* NaFePO4 (P21/c): HSE06, on the structure from r2SCAN+U ε∞ 2.42
* hexagonal Hf2CPo (P6_3/mmc, no. 194): r2SCAN, intrinsic part, bands filled at 300 K r2SCAN SHC -640 ħ/e S/cm, r2SCAN spin Hall conductivity with spin polarization parallel to the spin current 416 ħ/e S/cm
* cubic Pb6ZrTe8 (Fm-3m, no. 225): r2SCAN+rVV10 density 7.37 g/cm^3, E_hull (compound itself excluded from the hull) 28 meV atom⁻¹, cohesion energy 3.53 eV atom⁻¹
* tetragonal Zn2GeON2 (I-4m2, no. 119): DFT (r2SCAN) density 5.99 g/cm^3, E_hull (compound itself excluded from the hull) 40 meV atom⁻¹, cohesion energy 3.94 eV atom⁻¹
* chalcopyrite-type ZnSiP2 (110): DFT (r2SCAN) surface energy σ 0.97 J m-2
* cubic CaInSe2 (Fd-3m, no. 227): r2SCAN+rVV10 a-axis plasma frequency 2.01 eV, ωp,b 2.01 eV, ωp,c 2.01 eV, largest plasma energy ħω_p along any direction 2.01 eV
* trigonal ScAl3Se6 (P-31c, no. 163): r2SCAN, at 300 K with vibrations equilibrium volume at 300 K (r2SCAN + phonons) 33.51 Å³ per atom
* orthorhombic MgGe2O5 (Pnma, no. 62): DFT (r2SCAN) ΔHf -2.08 eV atom⁻¹
* tetragonal Cu2BeGeS4 (I-42m, no. 121): DFT (r2SCAN) ΔHf -0.59 eV atom⁻¹
* triclinic W3Mo2Te6S4 (P1, no. 1): DFT (r2SCAN) ΔHf -0.47 eV atom⁻¹
* orthorhombic Rb2O2 (Immm, no. 71), carriers: electrons: a thermal average over PBEsol's bands (fitted to HSE06's) electron conductivity effective mass (HSE06) 0.712 m₀
* BeAl2SiN4 (I-4): DFT (r2SCAN) ΔHf -1.48 eV atom⁻¹
* α-Pb3V2O8: r2SCAN+U shear modulus 22 GPa, Young's modulus 56 GPa
* rhombohedral (SF3)(BF4) (R3, no. 146): HSEsol magnetization M 0.00 μB/atom
* rhombohedral Te3Se4 (R-3m, no. 166): r2SCAN+rVV10 spin polarization of the current (negative for minority spin) 0.00 %, rms Fermi velocity 12.20 10⁵ m/s, minimum plasma energy ħω_p over all directions 7.81 eV, ρλ figure of merit 7.4 10⁻¹⁶ Ω m², ρλ figure of merit along the optimum axis 6.7 10⁻¹⁶ Ω m², (ρλ)_max (worst axis) 9.8 10⁻¹⁶ Ω m²
* triclinic Li2Ba3Zr(PO4)4 (P-1, no. 2): DFT (r2SCAN) magnetization M 0.00 μB/atom
* CaPtSi (P213): DFT (r2SCAN) intermediate-to-maximum principal plasma frequency ratio 1, α_sol (flat surface) 47 %, T_vis (daylight, 10 nm thick film) 25 %, −Re(ε)/Im(ε) at a wavelength of 633 nm 0.00, spectral reflectance at 633 nm 56 %, reflectance contrast between polarisations at 633 nm 0 points
* orthorhombic Y3AlPo6 (Cmc2_1, no. 36): DFT (r2SCAN) magnetization M 0.00 μB/atom
* tetragonal YZr2N3 (I4/mmm, no. 139): DFT (r2SCAN) ΔHf -1.92 eV atom⁻¹
* rhombohedral NiSiO3 (R-3, no. 148): r2SCAN+U (remark: without LO-TO splitting) maximum zone-center phonon frequency (no LO-TO splitting) 795 1/cm
* monoclinic ZnAl3GeN5 (P2_1, no. 4): DFT (r2SCAN) magnetization M 0.00 μB/atom
* rhombohedral PtSn3Se4S4 (0001) (R-3m, no. 166): r2SCAN+rVV10 surface energy σ 0.14 J m-2
* YGe3 (Cmmm): DFT (r2SCAN) density 6.15 g/cm^3, E_hull (compound itself excluded from the hull) 46 meV atom⁻¹, cohesion energy 4.41 eV atom⁻¹, electronic DOS g(EF) 0.27 per eV per atom
* In16O17 (Amm2): r2SCAN's bands fitted to HSE06's (with spin-orbit coupling) Eg of the adopted band structure in HSE06 with spin-orbit interaction 1.10 eV